Computed values

| Compound | Space group | Functional | Formation energy [eV per atom] |
|---|---|---|---|
| Li1 O7 P2 Sc1 | P2<sub>1</sub> | r²SCAN | -2.85 |
| Ga4 V2 Zn1 | P4/mbm | r²SCAN+rVV10 | -0.26 |
| Ge1 P4 Sr4 | P-43n | r²SCAN+rVV10 | -1.16 |
| K7Li4Ca4Ag4 | I4/mmm | r²SCAN | -0.10 |
| Ca1 Mg1 Sn2 | P4/mmm | PBEsol | -0.46 |
| Al4 Au1 Tl1 | P4/mmm | PBE | 0.02 |
| RaGa2H | P3m1 | r²SCAN+rVV10 | -0.41 |
| Ac1 La2 Np1 O8 | Cmcm | r²SCAN | -3.44 |
| Li3NbS4 | Pm-3m | r²SCAN | -1.09 |
| Ga1 In2 P1 S2 | P3m1 | r²SCAN+rVV10 | -0.60 |
| BeAl2Se4 | Fd-3m | r²SCAN+rVV10 | -0.94 |
| Br6 Cd1 Sn2 | R-3m | r²SCAN+rVV10 | -0.86 |